First-principles data

Crystal, Space group, System, Method, Result
Mo3Co3Al2, R32, "Si substituting for Al, 1 in 8", MACE-MPA-0 (machine-learned potential), substitution energy -0.03 eV
(001)-oriented AmP surface, "Fm-3m, cubic", 11.3 Å thick film, r²SCAN, density of states within about 0.2 eV of the Fermi energy 1.526 states/eV per atom; degree of spin polarisation around EF 99.60 %; largest local magnetic moment (spin contribution) 6.263 Bohr magnetons